Simulation summary

[DFT (PBEsol)] Cd3ZnTe2Se2 [Amm2]: formation energy = -0.46 eV per atom
[r2SCAN meta-GGA] monoclinic PbSi₃C₃Sn [Pm, no. 6]: formation energy = 0.26 eV per atom
[DFT (PBE)] orthorhombic FeAlF₅ [Immm, no. 71] (remark: doubtful: it includes the strain energy of another functional's geometry): formation energy = -2.83 eV per atom
[revPBE+D3(BJ)] orthorhombic ordered Ga₀.₅Al₀.₅P [Pmc2₁, no. 26] (remark: doubtful: it includes the strain energy of another functional's geometry): formation energy = -0.47 eV per atom
[DFT (PBE)] orthorhombic ordered Zr₁.₅Ti₀.₅N [Amm2, no. 38]: formation energy = -1.25 eV per atom
[DFT (PBE)] Ca9Sn2GeO3 [P-3m1]: formation energy = -1.61 eV per atom
[LAK] monoclinic Al₃Ga₂AsSb₄ [Cm, no. 8]: formation energy = -0.30 eV per atom
[PET-OMAD-S (machine-learned potential)] trigonal GaAlPSb [P3m1, no. 156]: formation energy = -0.19 eV per atom
[rev-vdW-DF2] orthorhombic WS₂ [Pmn2₁, no. 31] (remark: doubtful: it includes the strain energy of another functional's geometry): formation energy = -0.81 eV per atom; vs experimental value: WS2 (C7, P63/mmc): formation enthalpy -259.4 kJ/mol, or -0.8962 eV/atom (298.15 K)
[MACE-MPA-0 (machine-learned potential)] orthorhombic PbGeO₄ [Pmn2₁, no. 31]: formation energy = -1.30 eV per atom
[DFT-LDA] hexagonal Y₃Ag₃PbSi₂ [P-6, no. 174] (remark: doubtful: it includes the strain energy of another functional's geometry): formation energy = -0.59 eV per atom
[optB88-vdW] Hf2ZrSe3Te3 [Cm], sheet, 1 layer: formation energy = -1.08 eV per atom
[DFT (PBE)] orthorhombic PbCaO₂ [Pmma, no. 51]: formation energy = -1.89 eV per atom
[DFT (PBEsol)] HfSi2GeO8 [P-1]: formation energy = -2.63 eV per atom
[rSCAN] monoclinic WMoP₂As₂ [Cm, no. 8] (remark: doubtful: it includes the strain energy of another functional's geometry): formation energy = -0.31 eV per atom
[DFT (PBE)] tetragonal HfVPd₂Ni₄Ge₄ [I4mm, no. 107] (remark: doubtful: it includes the strain energy of another functional's geometry): formation energy = -0.35 eV per atom
[WC] BiSbScFeO6 [R3] (remark: doubtful: it includes the strain energy of another functional's geometry): formation energy = -1.82 eV per atom
[SevenNet-0 (machine-learned potential)] tetragonal Na₈IrPtO₈ [P4/m, no. 83]: formation energy = -1.24 eV per atom
[DFT (PBEsol)] Sb4Se3Te3 [C2/m]: formation energy = -0.18 eV per atom
[PET-MAD-S 1.6 (machine-learned potential)] trigonal HfSeTe [P3m1, no. 156] (remark: doubtful: it includes the strain energy of another functional's geometry): formation energy = -1.25 eV per atom
[r2SCAN meta-GGA] rhombohedral InBP₂ [R3m, no. 160]: formation energy = 0.07 eV per atom
[PET-OMat-S (machine-learned potential)] CsCl-type CoAl: formation energy = -0.61 eV per atom; vs experimental value: formation enthalpy -108 kJ/mol
[SevenNet-0+D3(BJ) (machine-learned potential)] tetragonal ordered Ca₂Si₀.₅Ge₀.₅ [P4/mmm, no. 123]: formation energy = -0.55 eV per atom
[DFT (PBE)] monoclinic Ca₁₂N₄AsP₃ [Pm, no. 6]: formation energy = -1.06 eV per atom